Calculated properties

## low-density a-InGaZnO$_{4}$ (ρ = 5.53 g/cm³), O atom (neighbours Ga at 1.83 Å (which has 4 O), Ga at 1.87 Å (3 O), Zn at 1.90 Å (4 O); 3.48 Å from the defect) at an O vacancy (charge 0; the missing O was bonded to 3 In and 1 Ga; nearest metals In at 1.5 Å, Ga at 1.8 Å, In at 2.6 Å, In at 2.7 Å and Ga at 3.2 Å)
r2SCAN with half a core hole results
remark: such values missed their lab check; a learned potential made the glass; includes a lasting rearrangement of the glass
E$_{onset}$(with defect) − E$_{onset}$(without defect) for the same atom's O K-edge absorption: -0.22 eV
O K-edge absorption centroid shift relative to the same atom without the defect: 0.12 eV